Ag5Sn (R32) was studied in MACE-MPA-0 (machine-learned potential), where its isotropic shear modulus μ (Hill approximation) equals 19.02 GPa, its E_VRH equals 51.94 GPa, its c11 equals 91.39 GPa, its c12 equals 59.23 GPa, its c13 equals 45.00 GPa and its c33 equals 98.70 GPa.

ordered Ge0.75Si0.25O2 (Cmmm) was studied in DFT (PBEsol), where its isotropic shear modulus μ (Hill approximation) equals 148.8 GPa, its E_VRH equals 371.1 GPa, its VRH Poisson's ratio equals 0.248, its polycrystalline longitudinal sound velocity equals 8.789 km s⁻¹, its polycrystalline shear wave velocity equals 5.091 km s⁻¹ and its elastic Debye temperature θD equals 808.2 K.